First-principles data

compound; space group; system; functional; result
rhombohedral ordered Mg₀.₈Zn₀.₂O; R3̄m; -; r2SCAN; harmonic mean of the directional hole effective masses 1.223 m_0
Ag2CO3; P21/m; +1.2% shear strain between [100] and [010]; PBE; "strain energy 0.038 meV/atom; stress in shear 0.071 GPa"
trigonal HfZrTiO₆; P3m1; -; MACE-MPA-0 (machine-learned potential); lowest q = 0 optical phonon frequency ν_opt (minus sign if imaginary) -90.11 cm⁻¹
tetragonal IrCuAl₂; P4/mmm; -3% biaxial (100) strain at constant perpendicular cell length; PBE; lowest q = 0 optical phonon frequency ν_opt (minus sign if imaginary) 132.6 cm⁻¹